Calculated properties

## Zr7O11N2 in P1, no. 1
derived from HSE06, and from the study of self-trapping (r2SCAN, with the carrier's self-interaction removed), with any spin-orbit correction results
calculated electron polaron level relative to the valence band maximum, with any spin-orbit correction to Eg: 3.35 eV

## AlVO3 in R-3, no. 148
r2SCAN+U+rVV10 results
shear modulus G: 116 GPa
elastic modulus (E): 300 GPa

## Ba2Mg15Al2 in R-3m, no. 166
HSE06 hybrid DFT results
calculated energy band gap: 0.00 eV

## Li2CuAlO4 in P2/m, no. 10
r2SCAN meta-GGA results
total magnetic moment per atom: 0.00 μB per atom

## Ga4SnSb2Te in I-4
HSE06 hybrid DFT results
calculated energy band gap: 0.61 eV

## alpha-lithium nitridoborate
HSE06 hybrid DFT results
calculated direct gap Eg^dir: 5.25 eV

## La6ZnSi2 in Immm, no. 71
r2SCAN meta-GGA results
shear modulus G: 22 GPa
elastic modulus (E): 54 GPa

## Zn2SnSiP4 in I-4, no. 82
DD-RSH-CAM with spin-orbit coupling results
calculated energy band gap: 2.01 eV